Calculated properties

Within r2SCAN+rVV10, a Bi adatom on Au(111) is found to have a d_min(adatom–Au) at the lowest-energy adsorption site of 2.72 Å, an elevation above the unadsorbed surface's outermost atom at the energetically lowest site of 2.04 Å, a Bader charge q in the most favorable site of 0.55 e, an adatom spin moment magnitude (Hirshfeld) at the preferred adsorption site of 0.00 μB and a hcp versus fcc hollow energy difference, hcp minus fcc of 0.146 eV.